{"compound": "Zr2CuSi", "space_group": "No. 12", "method": "r²SCAN", "calculated band gap [eV]": 0.00}
{"compound": "Cs2Ag2PaTe4", "space_group": "No. 21", "system": "(010) surface plane", "method": "r2SCAN+rVV10", "γ_surf [J m⁻²]": 0.30}